Simulation summary

r2SCAN predicts that an O atom (bonded to 2 In and 1 Ga at 1.84 to 2.13 Å) in indium gallium oxide (amorphous, 2 In per 1 Ga) (sample 7, generated by quenching, no defect introduced) (remark: such values missed their lab check; a learned potential made the glass) has a ¹⁷O quadrupole coupling C_Q (eQV_zz/h) of 4.26 MHz and a quadrupolar asymmetry parameter ηQ of 0.46.

r²SCAN+rVV10 gives Ce-substituted Pbca ZrO2 (antipolar orthorhombic), Ce/(all cations) = 6.25% (+1% biaxial strain relative to the polar phase's (111) plane, lowest-energy orientation for this phase, one Zr30Ce2O64 SQS cell) a cell volume normalized per cation site of 34.58 Å³ and a mean in-plane stress (tensile positive) of 4.3 GPa.

r²SCAN on HSE06 geometries gives nitrogen on the oxygen site adjacent to scandium on the zirconium site in m-zirconium(IV) oxide (charge +1, spin 1/2, on the O site with 3 Zr at a mean 2.09 Å, about C1 symmetry, nucleus: N with 1 O at 1.38 Å, 1 Sc at 2.13 Å and 1 Zr at 2.25 Å, part of the defect and with the most spin) a ¹⁴N nuclear quadrupole coupling constant of -7.18 MHz and an atomic spin population (Voronoi partitioning) of 0.772 electrons.

r²SCAN-D4//ωB97X-D3(BJ) predicts that the vapor-phase conversion of TiH2Cl2 and BH3 into TiH3Cl and BH2Cl by exchange of ligands (remark: not checked against measurements) has a ΔrH(298 K) of 114.9 kJ/mol.

HSE06 on r²SCAN geometries gives an O atom (bonded to 2 In and 1 Zn at 1.96 to 2.14 Å) in indium zinc oxide (amorphous, 1 In per 5 Zn) (sample 3, generated by quenching, no defect introduced) (remark: such values missed their lab check; a learned potential made the glass) a ¹⁷O quadrupole coupling C_Q (eQV_zz/h) of 5.64 MHz.

HSE06 on r²SCAN geometries gives a Ga atom (bonded to 4 O and 1 H; to 6 O without the defect; 1.90 Å from the defect) at an O vacancy with one H 2.4 Å away (charge -1; as H on metal; the missing O was bonded to 4 Ga; the metals nearest to the vacant site are Ga at 1.2 Å, Ga at 1.5 Å, Ga at 3.2 Å, Ga at 3.4 Å and Ga at 3.4 Å) in Ga2O3 in the amorphous state (remark: such values missed their lab check; a learned potential made the glass; metals trap two of the electrons; the sign means little, as η is near 1) a ⁷¹Ga quadrupolar coupling constant C_Q of -19.6 MHz.

r²SCAN+rVV10 predicts that the etch step *OH + *OH → *O + H2O(g) (H2O forming from OH and a neighbouring OH; once the site has reacted with 2 HCl) on bare bixbyite Y2O3(111) (1.94 nm² cell) (remark: the initial surface may have a lower form) has a slab HOMO energy vs. vacuum before the reaction step of -5.82 eV and a slab LUMO energy vs. vacuum before the reaction step of -2.30 eV.

HSE06 on r²SCAN+rVV10 geometries predicts that Y-substituted Pbca Hf0.25Zr0.75O2 (antipolar orthorhombic), Y/(all cations) = 6.25%, compensating O vacancy site fraction = 1.56% (σ = 0, single SQS configuration, Zr23Hf7Y2O63) (remark: not checked against measurements) has a calculated electronic band gap (counting any defect levels) of 5.03 eV.